Calculated properties

According to harmonic transition-state theory on optB88-vdW//rev-vdW-DF2, Cl loss from SiHCl2* to give SiHCl* and Cl* on Si-terminated C49-TiSi2(021) (a axis shortest, b axis longest) (remark: the same calculation in rev-vdW-DF2 missed its lab check on barriers) has a log10 of the forward rate constant in s⁻¹ (200 °C) of 5.7, a log10 of the forward rate constant in s⁻¹ (300 °C) of 6.9, a log10 of the forward rate constant in s⁻¹ (400 °C) of 7.7 and a log10 of the backward rate constant in s⁻¹ (300 °C, per site at unit coverages) of 3.3. According to HSE06 on r2SCAN geometries, an O atom (bonded to 2 In and 2 Ga; 2.98 Å from the defect) at interstitial H (charge +1; as a hydroxyl; nearest metals Ga at 2.5 Å, Zn at 2.6 Å, In at 2.8 Å, In at 2.8 Å and In at 3.0 Å) in non-crystalline In–Ga–Zn oxide with [In]:[Ga]:[Zn] = 2:2:1 (remark: such values missed their lab check; a learned potential made the glass) has a quadrupole coupling C_Q of ¹⁷O of -3.41 MHz. According to a collision-limit estimate on r2SCAN-D4//PBE0-D3(BJ), the gas-phase reaction ZrBr4 → ZrBr3 + Br (remark: not checked against measurements) has a log10 of an upper bound on the high-pressure rate constant in s⁻¹ (200 °C) of -28.1, a log10 of an upper bound on the high-pressure rate constant in s⁻¹ (300 °C) of -20.1 and a log10 of an upper bound on the high-pressure rate constant in s⁻¹ (400 °C) of -14.5. At the ωB97M-V/C-PCM//B3LYP-D4 level, F⁻-induced cleavage of the Si–O bond in a SiF3-OGe(OH)3 cluster representing the oxide of SiGe in water (3 additional explicit H₂O, etchant at 1 mol L⁻¹, associative reaction path) (remark: this method missed its lab check) shows a Gibbs energy of the reactant complex relative to the separated reactants (25 °C) of 2.6 kJ/mol, a Gibbs energy of the first intermediate relative to the separated reactants (adduct, 25 °C) of -53.0 kJ/mol, a Gibbs energy of the second transition state relative to the separated reactants (Si-O forms, 25 °C) of -32.0 kJ/mol, a Gibbs energy of the second intermediate relative to the separated reactants (adduct, 25 °C) of -37.0 kJ/mol, a Gibbs energy of the third transition state relative to the separated reactants (3 H transfers, 25 °C) of -3.2 kJ/mol and a Gibbs energy of the third intermediate relative to the separated reactants (adduct, 25 °C) of -21.6 kJ/mol. According to ωB97M-V//ωB97X-D3(BJ), gaseous Zr(NH2)(NMe2) (name: amido(dimethylamido)zirconium) has a Zr 5s share of the extra electron's orbital in the relaxed anion of 62 %, a Zr 4d share of the extra electron's orbital in the relaxed anion of 21 %, a share of the extra electron's orbital in the relaxed anion that lies outside the free atoms' occupied shells of 13 % and a root-mean-square radius of the extra electron's orbital in the relaxed anion of 2.8 Å. According to HSE06 hybrid DFT, wurtzite AlN doped with 16.7% Dy on the cation sites (stress-free, Al40Dy8N48 SQS supercell, one configuration) (remark: the same calculation in r2SCAN+rVV10 missed its lab check) has an electromechanical coupling kt² of 9.2 %. According to rev-vdW-DF2 on r2SCAN+rVV10 geometries, Cs single atom on pristine GaS monolayer, free-standing (remark: not checked against measurements) has a barrier to pass through the sheet from where it lands of 5.26 eV. At the r2SCAN+rVV10 level, a Pca2_1 HfO2 (101) slab in vacuum (12 cation layers) (polarization along c, 1 F⁻ adsorbed on the positive surface and 1 O replaced by F on the negative surface per 36 Å² cell) (remark: not checked against measurements) shows a polar displacement in the film's middle as a share of the bulk's (along the bulk's direction) of 106 %, a polar displacement of the cations relative to the anions in the film's middle (in-plane magnitude) of 0.206 Å and a polar displacement of the cations relative to the anions in the film's middle (toward the positive face) of 0.223 Å. At the rev-vdW-DF2//r2SCAN+rVV10 level, AlCl3 adsorbed on bare bixbyite-structured Y2O3(111) (associative (non-dissociative) adsorption at 0.52 nm⁻²) (remark: not checked against measurements; at best metastable, as a reacted form is lower in r2SCAN+rVV10) shows an adsorption energy (against half a free Al2Cl6 molecule) of -3.07 eV. According to r2SCAN+rVV10, the etch step *CoI + *I → CoI2(g) (the Co is an adatom, and takes I from the terrace) on Co(0001) with 4.8 I per nm² on its terrace (0.84 nm² cell) (remark: other bonds change too) has a Co-I distance at the transition state (a bond that the reaction forms) of 3.25 Å, a Co-I distance at the transition state (a bond that the reaction breaks, shorter of two) of 2.69 Å, a Co-I distance at the transition state (a bond that the reaction breaks, longer of two) of 3.59 Å and a lower bound on the transition state's imaginary frequency of 65 cm-1. At the r2SCAN+rVV10 level, the etch step (*Si)CF3 → *SiF + CF2(g) (CF2 leaving; once the site has reacted with 2 F2; C in place of the reacting Si atom) on Si(100)-(2×1), with one F on each dimer atom (1.18 nm² cell) (remark: other bonds change too; the saddle covers only part of the step) shows a zero-point correction to the activation barrier of -0.05 eV. According to RPBE//rev-vdW-DF2, Rh(EtCp) adsorbed on Rh(111) precovered with 4.0 N per nm² (A = 1.01 nm²) (remark: the same calculation in rev-vdW-DF2 missed its lab check on clean surfaces) has a formation energy (against Rh(s), CH4(g) and H2(g)) of 7.48 eV and a change in adsorption energy from the clean surface (positive if weaker) of -0.29 eV. According to r2SCAN+rVV10, one Mo atom adsorbed on 6% biaxially tensile-strained free-standing pristine monolayer h-BN (at the energy maximum along the penetration reaction coordinate) has a deformation energy of the sheet of 9.71 eV. At the r2SCAN+rVV10//rev-vdW-DF2 level, SiI2 adsorbed on Si-terminated CoSi2(111) (remark: the same calculation in rev-vdW-DF2 missed its lab check) shows an adsorption energy (negative if bound) of -2.91 eV and a formation energy (against HI(g), SiH4(g) and H2(g)) of -2.73 eV. According to a mean-field microkinetic model on r2SCAN+rVV10//rev-vdW-DF2 (worse than guessing on published processes), thermal ALD of Ru on Ru(0001) from Ru(acac)3, then O3, then H2 (doses: 10 Pa for 2 s then 100 Pa for 10 s then 100 Pa for 10 s, with 5 s purges, acac: acetylacetonate) (remark: this model missed its lab check; the model has no sink for the precursor's carbon, so any that stays limits growth; no growth of Ru, with solid RuO2 favoured; that may be false, as this functional puts deposition too far uphill) has a net Ru growth per cycle (100 °C) of 0.00 atoms/nm². At the CCSD(T) with measured sublimation enthalpies and rev-vdW-DF2's formation energy of the solid level, NbSi2(s) formation via NbF5(g) + 13/4 SiH2Cl2(g) → NbSi2(s) + 5/4 SiF4(g) + 13/2 HCl(g) shows a reaction enthalpy at 298 K of -0.30 eV.